Calculated properties

With r²SCAN on HSE06 geometries, we obtain for Zn_In in IGZO (space group No. 10) (Ga and Zn ordered in rows, charge 0, spin 1/2, on the In site with 6 O at a mean 2.19 Å, about C2h symmetry, nucleus: O with 1 Ga at 1.90 Å and 2 In at 2.16 Å, 2.82 Å from the atom with the most spin, mean of 2 alike) a ¹⁷O NQCC of -2.32 MHz and a N↑ − N↓ in the atom's Voronoi cell of -0.002 electrons.

With r²SCAN on HSE06 geometries, we obtain for C_i in alpha-quartz silica (charge +1, spin 1/2, about C1 symmetry, nucleus: O with 2 Si at 1.58 to 1.63 Å, 3.67 Å from the atom with the most spin) (remark: a lower, rearranged state exists) a ¹⁷O NQCC of -4.53 MHz and a N↑ − N↓ in the atom's Voronoi cell of 0.019 electrons.

With r²SCAN on HSE06 geometries, we obtain for Ti_Zr in monoclinic zirconia (space group No. 14) (charge -2, spin 1, about C1 symmetry, nucleus: O with 2 Zr at 1.98 to 2.08 Å and 1 Ti at 2.15 Å, 2.15 Å from the atom with the most spin) a ¹⁷O NQCC of 0.31 MHz and a N↑ − N↓ in the atom's Voronoi cell of 0.016 electrons.

With r²SCAN on HSE06 geometries, we obtain for Si_Hf in ferroelectric orthorhombic hafnium oxide (charge -1, spin 1/2, about C1 symmetry, nucleus: O with 3 Hf at 2.08 to 2.14 Å, 2.6 Å from the atom with the most spin) (remark: the electron may be partly the host's own) a ¹⁷O NQCC of -1.21 MHz and a N↑ − N↓ in the atom's Voronoi cell of 0.049 electrons.

Calculations on a V_O-F_O pair in α-alumina (space group No. 167) (charge 0, spin 1/2, about C1 symmetry, nucleus: O with 4 Al at 1.85 to 1.97 Å, 3.37 Å from the atom with the most spin) with r²SCAN on HSE06 geometries yield a ¹⁷O NQCC of 2.13 MHz and a N↑ − N↓ in the atom's Voronoi cell of 0.020 electrons.

With r²SCAN on HSE06 geometries, we obtain for Ga_Hf in ordered Hf0.5Zr0.5O2 (space group No. 7) (polar orthorhombic phase, Hf and Zr in alternate (001) planes, charge +1, spin 1, about C1 symmetry, nucleus: O with 2 Hf at 2.09 to 2.19 Å, 1 Zr at 2.24 Å and 1 O at 2.26 Å, 5.03 Å from the atom with the most spin) (remark: a lower, rearranged state exists) a ¹⁷O NQCC of -4.84 MHz and a N↑ − N↓ in the atom's Voronoi cell of 0.368 electrons.

With r²SCAN on HSE06 geometries, we obtain for a vacancy of Si next to interstitial O in 4H-SiC (space group P63mc) (4H polytype, charge -1, spin 1/2, on the hexagonal site of Si, about Cs symmetry, nucleus: O with 2 C at 1.51 Å, part of the defect, 2.38 Å from the atom with the most spin) a ¹⁷O NQCC of -12.8 MHz and a N↑ − N↓ in the atom's Voronoi cell of 0.047 electrons.

With r²SCAN on HSE06 geometries, we obtain for Al_Ti in anatase titanium dioxide (space group No. 141) (charge +1, spin 1, about Cs symmetry, nucleus: O with 3 Ti at 1.92 to 2.00 Å, 2.78 Å from the atom with the most spin, mean of 2 alike) (remark: a lower, rearranged state exists) a ¹⁷O NQCC of -0.97 MHz and a N↑ − N↓ in the atom's Voronoi cell of 0.040 electrons.

With r²SCAN on HSE06 geometries, we obtain for a V_O-V_O pair in cubic yttrium oxide (charge -1, spin 1/2, about C2 symmetry, nucleus: O with 4 Y at 2.22 to 2.32 Å, 4.58 Å from the atom with the most spin, mean of 2 alike) a ¹⁷O NQCC of -0.72 MHz and a N↑ − N↓ in the atom's Voronoi cell of 0.018 electrons.

Calculations on Ga_i in β-gallium oxide (charge +2, spin 1/2, about Cs symmetry, nucleus: O with 3 Ga at 1.82 to 1.84 Å, 1.82 Å from the atom with the most spin) with r²SCAN on HSE06 geometries (remark: this charge is never the stable one) yield a ¹⁷O NQCC of 6.04 MHz and a N↑ − N↓ in the atom's Voronoi cell of 0.055 electrons.

Calculations on a vacancy of O in alpha-quartz GeO2 (space group P3121) (charge +1, spin 1/2, about C1 symmetry, nucleus: O with 2 Ge at 1.74 to 1.77 Å, 1.77 Å from the atom with the most spin, the lower in isotropic coupling's size of 2 such) with r²SCAN on HSE06 geometries (remark: this charge is never the stable one) yield a ¹⁷O NQCC of -6.51 MHz and a N↑ − N↓ in the atom's Voronoi cell of 0.127 electrons.

With DD-PBE0 on HSE06 geometries, we obtain for a H_i-N_O pair in hafnon (hafnium silicate) (charge +1, spin 1/2, about C1 symmetry, nucleus: O with 1 Si at 1.64 Å and 2 Hf at 2.12 to 2.31 Å, 2.77 Å from the atom with the most spin) (remark: this charge is never the stable one; the sign means little, as η is near 1) a ¹⁷O NQCC of -2.98 MHz.